Calculated properties

ordered Cd0.5Zn0.5S (R3m, #160); HISS; theoretical smallest direct gap 2.919 eV
MgCu2SiSe4 (Pmn21, #31), sheared by +2.25% between the [010] and [100] axes; B3LYP; theoretical smallest direct gap 2.457 eV
chalcostibite copper antimony disulfide, -1.6% [010] uniaxial strain; HSE06; theoretical smallest direct gap 1.844 eV; energy relative to the unstrained cell 1.446 meV/atom; uniaxial stress, positive in tension -1.386 GPa [expt.: unstrained CuSbS2 (Pnma): smallest direct gap = 1.6 eV (300 K, optical absorption)]
SrSc2O4 (Fd-3m); mBJ; theoretical smallest direct gap 5.281 eV
Ca4BiS2I (I4/mmm, #139); TPSSh; theoretical smallest direct gap 1.734 eV
ordered Mg0.75Zn0.25O (Pmmm, #47), 8 GPa; HSE06; theoretical smallest direct gap 5.721 eV
Zn2GeSiP4 (I-4), on the lattice of Zn2GeSiAs4; PBEsol+D3(BJ); theoretical smallest direct gap 0.999 eV
ScAlN2 (Amm2); HSE06; theoretical smallest direct gap 1.779 eV
RbAu (Fm-3m); TASK; theoretical smallest direct gap 4.288 eV
ordered Mg0.6Zn0.4Se (I-4m2, #119); M05-2X; theoretical smallest direct gap 5.227 eV
InAlPAs (Pmm2, #25), (010) plane strained biaxially by -2.4%; r2SCANh; theoretical smallest direct gap 1.919 eV
BaMoO4 (I41/a), on the lattice of PbMoO4; mTASK; theoretical smallest direct gap 5.225 eV [expt.: unstrained BaMoO4 (scheelite, I41/a): optical gap = 4.3 eV (powder, solid-state synthesis at 900 C, crystallite size 154 nm, UV-Vis absorption)]